Computed values

According to HSE06, yttrium zinc gallium oxide (YZnGaO4) (R3m) has a calculated E_gap of 4.06 eV.
According to r2SCAN, cesium iron chromium selenide (CsFeCr4Se8) (C2/m) has a calculated E_gap of 0.00 eV.
According to r2SCAN, Cu2BeSiTe4 (I-4) has a calculated E_gap of 0.81 eV.
At the PBE level, tantalum cobalt boride (Ta3Co5B2) (P4/mbm) shows a calculated E_gap of 0.00 eV.
At the HSE06 level, manganese palladium fluoride (MnPd2F6) (R3) shows a calculated E_gap of 3.21 eV.
According to HSE06, Ba2SrI6 (P-3) has a calculated E_gap of 4.53 eV.
According to PBE, molybdenum beryllium carbide (MoBe2C2) (P63/mmc) has a calculated E_gap of 0.00 eV.
At the r2SCAN level, sodium thallium tantalum oxide (NaTlTa2O6) (R-3) shows a calculated E_gap of 3.21 eV.